DFT results

crystal & space group & system & observed & functional & remark & result \\
\hline
YRh2B2C & - & (100) film, about 8 Å thick, with Pd for the outermost Rh & - & hybrid DFT (HSE06) & doubtful & work function 4.06 eV \\
WPd12 & Im-3 & neutral V_{Pd} defect, 26-atom simulation cell & - & hybrid DFT (HSE06) & - & density of states within about 0.4 eV of the Fermi level 0.642 states/eV per atom \\
Ba2CaMg3 & P4/mmm & Sr_{Ca} defect, 1-in-4 replacement & - & r²SCAN+SOC & - & substitution energy 0.04 eV \\
(100)-oriented LiAg3Cl4 surface & I-42m & d_slab = 14.5 Å & - & DFT (PBEsol) & - & ionization energy 7.20 eV \\
Pd5BiSe & P4/mmm & neutral Pd_{Bi} defect, 28 atoms per supercell, pure elements as reference & - & hybrid DFT (HSE06) & doubtful: it includes the strain energy of another functional's geometry & formation energy 1.33 eV \\
In3CuAl3Ge2 & P-62m & - & - & PBEsol+D3(BJ) & - & bulk modulus 79 GPa \\
BaIr2Sn2 & - & film, in (010) orientation,, film thickness ~12 Å, plane indexed on the ordered lattice, Ge replacing the outermost Sn atoms & - & DFT (r2SCAN) & - & density of states within about 0.2 eV of the Fermi level 0.454 states/eV per atom \\
ScZrPd4Ga2 & P-6m2 & Ag_{Pd} defect (next to 3 Ga, 4 Pd, 3 Sc and 1 Zr), 1-in-16 replacement & - & r²SCAN+SOC & doubtful: it includes the strain energy of another functional's geometry & substitution energy 1.23 eV \\
lanthanum orthoantimonate (LaSbO4) & I4_1/a & (001)-oriented surface, d_slab = 11.6 Å & - & DFT (PBEsol) & - & electron affinity 4.42 eV \\
(10-10)-oriented Sc2InN surface & P6_3/mmc & d_slab = 14.0 Å & - & r²SCAN+SOC & - & work function 3.40 eV \\
MoCoGa & I4mm & neutral Co vacancy, 27-atom cell, from the pure elements & - & SevenNet-l3i5 (machine-learned potential) & doubtful: it relaxed to a cell whose proportions differ from the given one's by over 8% & formation energy 0.99 eV \\
TiNbIr2Co2 & Amm2 & - & - & SevenNet-0 (machine-learned potential) & - & energy of mixing from NbIrCo and TiIrCo in the P63/mmc structure -1.372 meV/atom \\
MgRuO4 & - & (001) film, about 10 Å thick (on the ordered crystal's own axes), with Se for the outermost O & - & DFT (r2SCAN) & doubtful & work function 5.54 eV \\
Ta2VPd9 & P4/mmm & - & - & vdW-DF2 & not the ground state & density of states within about 0.4 eV of the Fermi level 0.898 states/eV per atom; spin polarisation near the Fermi level 42.82 %; largest spin moment on one atom 2.187 μB \\
ZrTiAs2 & P63mc & - & - & DFT (r2SCAN) & - & density of states within about 0.2 eV of the Fermi level 0.398 states/eV per atom \\
indium phosphide (InP) & P4_2/mnm & (100)-oriented surface, d_slab = 17.9 Å & InP (F-43m): surface energy = 0.86 J/m² ((110) face, fracture surface energy) & hybrid DFT (HSE06) & - & surface energy 0.45 J/m² \\
La2Rh3Ge & P6_3/mmc & - & - & MACE-MPA-0 (machine-learned potential) & - & bulk modulus 118 GPa \\
cubic Rb3Bi & Fm-3m & (110) surface, 15.8 Å film & - & r²SCAN+SOC & doubtful & work function 2.34 eV \\
Ti3Rh3Pt3CuPd2 & P-1 & - & - & SCAN+rVV10 & doubtful: it includes the strain energy of another functional's geometry & formation energy -0.85 eV per atom \\
neptunium diboride (NpB2) & P6/mmm & - & - & DFT (r2SCAN) & - & density of states within about 0.4 eV of the Fermi level 0.784 states/eV per atom; largest spin moment on one atom 2.936 μB \\
(100)-oriented ordered Cd0.8Hg0.2S0.6Se0.4 surface & Imm2 & d_slab = 8.4 Å & - & PET-MAD-S 1.6 (machine-learned potential) & - & surface energy 0.35 J/m² \\
Ba3Sc2O7 & I4/mmm & neutral Li_{i} defect, 60-atom simulation cell & - & MS1 & doubtful: a missing or small moment may come from starting with too little spin, or none & density of states within about 0.4 eV of the Fermi level 0.897 states/eV per atom \\
(11-20)-oriented ordered AlP0.4Sb0.6 surface & R3m & d_slab = 6.2 Å & - & DFT (PBEsol) & - & electron affinity 5.07 eV \\
Ba2MnCrP4O14 & P1 & - & - & DFT (PBEsol) & doubtful & electron effective mass 2.48 electron masses \\
MoCr2 & P63/mmc & (10-10) surface, 12.4 Å film & - & hybrid DFT (HSE06) & - & density of states within about 0.2 eV of the Fermi level 0.729 states/eV per atom \\
BaEu2Cu6Al3 & C2/m & - & - & PET-OMat-S (machine-learned potential) & - & transverse speed of sound in a polycrystal 2.086 km/s; elastic Debye temperature 251.1 K \\
(010)-oriented Sc6Se2S3 surface & C2/m & d_slab = 11.0 Å & - & DFT (r2SCAN) & - & work function 3.23 eV \\
Co2Ni3As2 & - & film, in (010) orientation,, film thickness ~11 Å, plane indexed on the ordered lattice, Ru replacing the outermost Co atoms & - & DFT (PBEsol) & - & mean distance to the nearest neighbour 2.301 Å; height between the outermost atoms 10.60 Å; distance from a replaced site to the nearest atom of the rest of the film 2.389 Å \\
BiInO3 & Pna21 & (100) surface, 11.9 Å film & - & r²SCAN+rVV10 & - & surface energy 1.12 J/m² \\
ordered In0.8Al0.2P0.4As0.6 & P1 & Hg_{In} defect (site 2 of 4), 1-in-12 replacement & - & DFT (r2SCAN) & - & lattice constant a 4.176 Å; lattice constant b 5.951 Å; lattice constant c 11.10 Å; mean distance from the doped site to its 4 nearest neighbours 2.584 Å; change in volume per atom -0.225 % \\
D019 Ti3In & P6_3/mmc & Cd_{Ti} defect, 1-in-18 replacement & - & r²SCAN+SOC & - & density of states within about 0.4 eV of the Fermi level 1.124 states/eV per atom \\
(001)-oriented HfTi5In6 surface & Immm & d_slab = 6.3 Å & - & DFT (PBEsol) & - & surface energy 1.44 J/m² \\